According to r2SCAN meta-GGA, Sr3NiO4 [R-3c] (on the lattice of Ba3NiO4) has a total magnetic moment per atom of 0.25 Bohr magnetons per atom.

According to DFT (PBEsol), TaNiCo4 [F-43m] (on the lattice of TaIrCo4) (remark: doubtful) has a total magnetic moment per atom of 0.70 Bohr magnetons per atom.

According to optB86b-vdW, Mn2IrCo2PdGa2 [P-4m2] (at 2 GPa) has a total magnetic moment per atom of 1.13 Bohr magnetons per atom.

At the r2SCAN meta-GGA level, Ag3Mn3VS8 [R-3m] (+0.75% biaxial strain in the (0001) plane) shows a total magnetic moment per atom of 0.87 Bohr magnetons per atom.

At the LMBJ level, Ca2MnO3 [Immm] shows a total magnetic moment per atom of 0.00 Bohr magnetons per atom.

At the HSE12 level, MnAg5Al [P4/mmm] shows a total magnetic moment per atom of 0.00 Bohr magnetons per atom.

According to rVV10, CuSnO2 [C2/m] (-4.5% biaxial strain in the (010) plane, other dimensions held) has a total magnetic moment per atom of 0.00 Bohr magnetons per atom.

At the DFT (PBEsol) level, Zr2Fe2GeSb [I-42d] (spins ferromagnetic) shows a total magnetic moment per atom of 0.50 Bohr magnetons per atom.